DFT results

Crystal	Space group	Functional	Remark	SHG coefficient d14 [pm/V]
CrAl₆Ca₄O₁₆	I-4	r2SCAN	signs depend on the cell's orientation	-0.13
AlGaCu₂S₄	I-42m	r2SCAN	signs depend on the cell's orientation	1.02